{"compound": "Sn3ZrS7Se", "space_group": "Pm", "system": "two-dimensional (2D) nanosheet, thickness 1 layer", "method": "LDA", "ionization energy [eV]": 6.3}